DFT results

HfO2 (P42/nmc), (100) surface, 5.3 Å film by DFT (LDA) => average nearest-neighbor distance 2.072 angstrom, distance between the top and bottom atomic planes of the slab 3.590 angstrom, shortest interatomic distance d_min 2.022 angstrom
ordered Na₀.₇₅Li₀.₂₅AlO₂ (#5), V_O⁰ center (site 3 of 4), 32-atom cell, μi = μi(pure element) by DFT-PBE (remark: doubtful: it includes the strain energy of another functional's geometry) => formation energy E_f 5.99 eV
LaTaO4 (C2/c), neutral O vacancy (4-fold site), 24-atom cell, from the pure elements by SevenNet-l3i5 (machine-learned potential) => formation energy E_f 6.53 eV
ordered CdS₀.₅Se₀.₅(112̄0) slab (#156), 10.5-Å-thick slab by DFT-PBE => E_vac − E_CBM 4.26 eV